Simulation summary

Formula & Symmetry & Case & Functional & Remark & Result & experiment \\
\hline
rhombohedral AlBiO3 & - & biaxially strained by -1% in the (0001) plane & HSE06@PBE & - & calculated band gap Eg 4.06 eV & - \\
GeIrPd5Si2 & Amm2 & +3% equibiaxial strain in (010), other strain components zero & GGA-PBE & - & mean density of states in a window of roughly ±0.2 eV centred on EF 0.379 states/eV per atom; strain energy per atom 21.78 meV per atom; mean biaxial stress (tension positive) 7.414 GPa & - \\
CuO2Sn & I4mm & - & GGA-PBE & - & volume per atom 16.1 Å³ per atom & - \\
AsCaCdI & Pmm2 & - & GGA-PBEsol & - & electron band mass 0.22 m₀ & - \\
AlInN2 & Cm & +3% [100] uniaxial strain & RPBE & - & electron band mass 0.14 m₀ & - \\
FeIr & R-3m & - & GGA-PBEsol & - & cell length a 2.651 Å; lattice parameter c 12.62 Å; crystallographic density Dx 16.08 g cm⁻³; average nearest-neighbor distance ⟨dNN⟩ 2.602 Å; shortest center-to-vertex distance in the Fe coordination polyhedron 2.602 Å; maximum first-shell bond length around iron 2.651 Å & - \\
HfSe4Zr & C2/m & -3% [100] uniaxial strain & PET-OMat-S+D3(BJ) (machine-learned potential) & - & volume per atom 23.9 Å³ per atom & - \\
Si4TiZr & F222 & - & GGA-PBE & - & formation enthalpy -0.53 eV/atom & - \\
GaGe2InTe5 & P3m1 & in the ScGe2InTe5 lattice & DFT-LDA & - & mean density of states in a window of roughly ±0.2 eV centred on EF 0.332 states/eV per atom & - \\
HgBr2 & P42/nmc & -2% biaxial strain in the (001) plane & DFT-LDA & - & strain energy per atom 1.347 meV per atom; mean biaxial stress (tension positive) -0.360 GPa & - \\
CO2 & P6222 & - & GGA-PBEsol & - & crystallographic density Dx 3.020 g cm⁻³; average nearest-neighbor distance ⟨dNN⟩ 1.388 Å; cell length a 4.253 Å; lattice parameter c 4.635 Å; ⟨dNN⟩ (C site, 4-fold coordination) 1.388 Å & CO2 (solid, Pa-3): density = 1522 kg/m³ (213 K) \\
As2GaIn2P & P3m1 & - & GGA-PBE & - & Voigt–Reuss–Hill shear modulus 29.35 GPa; Hill-averaged Young's modulus 74.56 GPa; elastic constant C11 95.17 GPa; elastic constant C12 34.11 GPa; elastic constant C13 29.20 GPa; elastic constant C33 111.8 GPa & - \\
quaternary Heusler CoCrFeGa & - & - & DFT-LDA & doubtful & mean density of states in a window of roughly ±0.2 eV centred on EF 1.420 states/eV per atom; average vF 1.598 10⁵ m/s; spin polarisation near the Fermi level -62.94 % & - \\
GeSSe & C2/m & - & PBE+D3(BJ) & without LO-TO splitting & highest phonon wavenumber at q = 0 (without LO–TO splitting) 342 cm^-1 & - \\
GaBP2 & P3m1 & +1% uniaxial strain along [0001] & PET-MAD-S 1.6 (machine-learned potential) & - & volume per atom 15.8 Å³ per atom & - \\
beta-Cl2Mg & - & biaxially strained by +0.5% in the (0001) plane & r2SCAN+D3(BJ) & - & direction-averaged hole mass mh (harmonic mean) 1.315 m₀; strain energy per atom 0.315 meV per atom; mean biaxial stress (tension positive) 0.454 GPa & - \\